Calculations on polar orthorhombic (Pca21) HfO2 with Ti on 12.5% of the cation sites (stress-free, one quasi-random Hf28Ti4O64 cell, uniform polarization reversal with the polar and spacer layers swapping roles) with HSE06 on r²SCAN+rVV10 geometries (remark: not checked against measurements; may be too low, as this method's own top may lie elsewhere) yield a switching barrier E_b of 8.0 meV per formula unit.
With PBEsol, we obtain for polar orthorhombic (Pca21) ZrO2 with Sc on 6.25% of the cation sites and compensating vacancies on 1.56% of the O sites ((001) film at -2% biaxial strain, one quasi-random Zr30Sc2O63 cell, uniform polarization reversal with the polar and spacer layers swapping roles) (remark: not checked against measurements) a switching barrier E_b of 36.9 meV per formula unit, an energy offset of the reversed-polarization state from the starting state, without dopant migration of 17.8 meV per formula unit and a spontaneous polarization P_s (half the switched charge along c) of 55.4 μC cm⁻².